PBEsol ΔSCF on r2SCAN+rVV10 geometries predicts that a surface W atom (bonded to 10 W, and to 2 Cl of the adsorbate; 0.1 Å above the adsorbate-free surface's top heavy atom) beside reacted InCl3 (split into In (on W) and 3 × Cl (on W)) on clean W(110) (surface coverage 0.88 nm⁻²) (remark: its lab check passed, but had no case like this; other products may be lower) has a W 4f7/2 core-level binding energy relative to E_F (calibrated against one experimental peak) of 31.38 eV and a W 4f7/2 binding energy shift relative to the substrate peak of -0.01 eV.